compound	method	remark	electronic reaction energy [eV]	reaction free energy with each gas at 1 bar (200 °C) [eV]	reaction free energy with each gas at 1 bar (300 °C) [eV]	reaction free energy with each gas at 1 bar (400 °C) [eV]
iridium deposition via IrH(PF3)4(g) + 1/4 CH3CH2I(g) → Ir(s) + 4 PF3(g) + 1/2 CH4(g) + 1/4 HI(g)	optB88-vdW//rev-vdW-DF2	this method missed its lab check, putting depositions too far uphill	1.68	-1.18	-1.72	-2.25
reaction Ru(EtCp)2(g) + 14 NH3(g) → Ru(s) + 14 HCN(g) + 23 H2(g)	rev-vdW-DF2	this method missed its lab check, putting depositions too far uphill	30.83	11.30	8.34	5.32